Calculated properties

Compound; Method; Remark; Ta-I distance in the transition state (breaking bond) [Å]; Magnitude of the transition state's imaginary frequency (rigid slab) [cm-1]; Net Bader charge on the adsorbate in the transition state [e]; Zero-point correction to the forward barrier [eV]
Ta(NH₂)I₃* + HI* formation from Ta(NH₂)(HI)I₃* on the (101̄1) plane of ε-TaN with a terminating N layer; rev-vdW-DF2; further bonds break past the saddle; 3.98; 17; -0.40; -0.01